DFT results

beta-Si3N4 in P63/m, Mn on Si's site, charge -1, spin 2, about Cs symmetry, nucleus: Si with 4 N at 1.69 to 1.75 Å, 3.1 Å from the atom with the most spin, mean of 2 alike by PBEsol on HSE06 geometries (remark: the isotropic part lacks core polarization) -> ²⁹Si a_iso -6.93 MHz, ²⁹Si anisotropic hyperfine parameter b (with A∥ = a + 2b) -0.65 MHz
Sc substitution for Al at the coincidence-lattice interface between Al3Sc(111) and O-terminated α-quartz SiO2(0001), ground-state site, one antisite per 0.87 nm² of interface, 3:4 surface-cell match, rotation angle 30°, SiO2 under 1.7% and 1.7% in-plane strain by r²SCAN (remark: an idealized interface, with no sites tried inside the SiO2; the partner has distorted; a lower structure may exist) -> d_min(Sc-O) at the antisite atom 2.15 angstrom, d_min(Sc-Si) at the antisite atom 2.85 angstrom, d_min(Sc-Al) at the antisite atom 2.85 angstrom, Hirshfeld magnetic moment of the Sc antisite 0.00 μB, atomic volume of the Sc antisite from Voronoi tessellation 18.3 Å³
dissociation of adsorbed SiH2Cl2 into adsorbed SiHCl2 and H on Rh(211) by rev-vdW-DF2 (remark: it probably has a faster way to split; the saddle is mainly another motion than the bond's breaking; further bonds break past the saddle) -> Si–H distance in the transition state, breaking bond 1.56 angstrom, ν‡ (magnitude of the imaginary frequency, fixed slab) 124 cm⁻¹, net Bader charge of the adsorbate at the transition state 0.00 e, zero-point vibrational energy correction to the forward reaction barrier -0.06 eV
amorphous SiO2 with 4.1 OH per nm², reaction O-H* + MoOCl4 → O-MoOCl3* + HCl at a full inhibitor layer of ethanol (bound by EtOH + OH* → C2H5O* + H2O; 3.4 per nm²), less one molecule per cell,, 1.45 nm² cell, gas at 10 Pa by transition-state theory on ωB97M-V//r2SCAN+rVV10 (remark: not checked against measurements; an unconfirmed saddle; one patch of a glass that a learned potential made; the separated products may be too high; the slab has a lower form; with estimated vibrations) -> log10(r_net / s⁻¹) per site at 250 °C, competing reactions neglected -0.4, log10(r_net / s⁻¹) per site at 400 °C, competing reactions neglected -0.6, log10(r_net / s⁻¹) per site at 550 °C, competing reactions neglected -0.6